First-principles data

crystal  symmetry  system  theory  result
Li4NiCuN2  P6/mmm  double counting: following, kelvin: 1200  PBEsol+DMFT at 1200 K  spectral weight on magnetic ions normalised to the total at the poorer edge of the DMFT energy gap, assigned 0 if there is no gap or a broad band sets it 54 %
CaYMnGe2  Cmcm  double counting: fixed, kelvin: 600  PBEsol+DMFT at 600 K with a fixed double counting  spectral weight on magnetic ions normalised to the total at the poorer edge of the DMFT energy gap, assigned 0 if there is no gap or a broad band sets it 0.0 %
NiMnS2  R-3m  double counting: following, kelvin: 600  PBEsol+DMFT at 600 K  spectral weight on magnetic ions normalised to the total at the poorer edge of the DMFT energy gap, assigned 0 if there is no gap or a broad band sets it 28 %
LaMnSi3  I4mm  double counting: fixed, kelvin: 600  PBEsol+DMFT at 600 K with a fixed double counting  spectral weight on magnetic ions normalised to the total at the poorer edge of the DMFT energy gap, assigned 0 if there is no gap or a broad band sets it 0.0 %
chromium trichloride (CrCl3)  P6_3/mcm  double counting: following, kelvin: 600  PBEsol+DMFT at 600 K  spectral weight on magnetic ions normalised to the total at the poorer edge of the DMFT energy gap, assigned 0 if there is no gap or a broad band sets it 66 %; DMFT lasting moment m averaged over the Cr sites 3.0 μ_B
O'3-NaNiO2  C2/m  j: 0.3, double counting: following, kelvin: 600  PBEsol+DMFT at 600 K with J = 0.3 eV  spectral weight on magnetic ions normalised to the total at the poorer edge of the DMFT energy gap, assigned 0 if there is no gap or a broad band sets it 57 %
Zr3Co5CuSn3  P3m1  double counting: fixed, kelvin: 600  PBEsol+DMFT at 600 K with a fixed double counting  spectral weight on magnetic ions normalised to the total at the poorer edge of the DMFT energy gap, assigned 0 if there is no gap or a broad band sets it 0.0 %
CoSeO3·H2O  P2_1  double counting: following, kelvin: 600  PBEsol+DMFT at 600 K  spectral weight on magnetic ions normalised to the total at the poorer edge of the DMFT energy gap, assigned 0 if there is no gap or a broad band sets it 22 %; DMFT lasting moment m averaged over the Co sites 2.9 μ_B